Calculated properties

ordered FrI0.5Cl0.5 (R-3m) by r2SCAN+rVV10 shifted to the HSE06 gap => refractive index at 589 nm (across c) 1.72, refractive index at 589 nm (along c) 1.73
Cs2(UO2)2(SO4)3 (P-421m) by r2SCAN shifted to the HSE06 gap => refractive index at 589 nm (across c) 1.70, refractive index at 589 nm (along c) 1.73; vs experimental value: refractive index = 1.615 (at 589 nm, least principal value)
BaZn2(SeO3)2Cl2 (R-3m) by r2SCAN shifted to the HSE06 gap => refractive index at 589 nm (across c) 1.89, refractive index at 589 nm (along c) 1.84
KCoC4O4 (C2/c) by r2SCAN shifted to the HSE06 gap => refractive index at 589 nm (at 12° from c) 1.79, refractive index at 589 nm (at 48° from a) 1.80, refractive index at 589 nm (along b) 1.89
praseodymium molybdenum oxide (Pr2MoO6) (I41/acd) by r2SCAN shifted to the HSE06 gap => refractive index at 589 nm (across c) 2.12, refractive index at 589 nm (along c) 2.19
CsAuI2Br2 (P21/c) by r2SCAN+rVV10 shifted to the HSE06 gap => refractive index at 589 nm (along c) 1.91, refractive index at 589 nm (along b) 2.66, refractive index at 589 nm (perpendicular to the bc plane) 3.39
NaBN2H6 (sodium hydrazinidoborane) (P21/c) by r2SCAN shifted to the HSE06 gap => refractive index at 589 nm (at 20° from c) 1.56, refractive index at 589 nm (along b) 1.57, refractive index at 589 nm (at 46° from a) 1.60
holmium zirconium sulfide (Ho2ZrS5) (Pnma) by r2SCAN shifted to the HSE06 gap => refractive index at 589 nm (along a) 3.03, refractive index at 589 nm (along b) 3.13, refractive index at 589 nm (along c) 3.03
KLi2AsSe4 (I-42m) by r2SCAN+rVV10 shifted to the HSE06 gap => refractive index at 589 nm (across c) 2.50, refractive index at 589 nm (along c) 2.41
C8H6O6Pb (P-1) by r2SCAN+rVV10 shifted to the HSE06 gap => refractive index at 589 nm (at 7° from a) 1.68, refractive index at 589 nm (at 38° from c) 2.07, refractive index at 589 nm (at 46° from b) 2.09
C5H4N2O5Pb (P21/c) by r2SCAN+rVV10 shifted to the HSE06 gap => refractive index at 589 nm (at 10° from c) 1.67, refractive index at 589 nm (nearly perpendicular to the bc plane) 1.97, refractive index at 589 nm (along b) 1.97
BaCu2(TeO3)2Cl2 (P21) by r2SCAN shifted to the HSE06 gap => refractive index at 589 nm (along b) 1.97, refractive index at 589 nm (at 21° from c) 1.97, refractive index at 589 nm (at 29° from a) 2.00
cesium holmium thulium oxide (Cs2HoTmO4) (P-3m1) by r2SCAN shifted to the HSE06 gap => refractive index at 589 nm (across c) 1.97, refractive index at 589 nm (along c) 1.93
LiInCl2 (Ima2) by r2SCAN+rVV10 shifted to the HSE06 gap => refractive index at 589 nm (along a) 2.05, refractive index at 589 nm (along b) 2.13, refractive index at 589 nm (along c) 2.48
SnPo (R3m) by r2SCAN+rVV10 shifted to the HSE06 gap => refractive index at 589 nm (across c) 2.79, refractive index at 589 nm (along c) 3.25
yttrium zinc indium telluride (YZnInTe3) (Pnma) by r2SCAN+rVV10 shifted to the HSE06 gap => refractive index at 589 nm (along a) 3.71, refractive index at 589 nm (along b) 3.94, refractive index at 589 nm (along c) 3.82
copper manganese zirconium sulfide (Cu2MnZrS4) (I-42m) by r2SCAN shifted to the HSE06 gap => refractive index at 589 nm (across c) 3.05, refractive index at 589 nm (along c) 3.16
C3H6KO7P (P212121) by r2SCAN+rVV10 shifted to the HSE06 gap => refractive index at 589 nm (along a) 1.56, refractive index at 589 nm (along b) 1.50, refractive index at 589 nm (along c) 1.53
α-neodymium metaborate by r2SCAN shifted to the HSE06 gap => refractive index at 589 nm (at 13° from c) 1.70, refractive index at 589 nm (at 49° from a) 1.77, refractive index at 589 nm (along b) 1.78; vs experimental value: refractive index = 1.78 (at 589 nm, middle principal value)
Ni5Nb(PO4)6 (R3) by r2SCAN+U shifted to the HSE06 gap => refractive index at 589 nm (across c) 1.52, refractive index at 589 nm (along c) 1.49
cesium gallium hafnium chloride (CsGaHfCl6) (P-31c) by r2SCAN+rVV10 shifted to the HSE06 gap => refractive index at 589 nm (across c) 1.85, refractive index at 589 nm (along c) 1.75
sodium manganese plutonium bromide (NaMnPuBr6) (P-31c) by r2SCAN+U+rVV10 shifted to the HSE06 gap => refractive index at 589 nm (across c) 1.83, refractive index at 589 nm (along c) 1.79
RhTe6I3 (R-3c) by r2SCAN+rVV10 shifted to the HSE06 gap => refractive index at 589 nm (across c) 4.32, refractive index at 589 nm (along c) 4.73
cesium cadmium zinc chloride (CsCdZnCl5) (C2/c) by r2SCAN+rVV10 shifted to the HSE06 gap => refractive index at 589 nm (at 6° from a) 1.74, refractive index at 589 nm (along b) 1.76, refractive index at 589 nm (nearly perpendicular to the ab plane) 1.77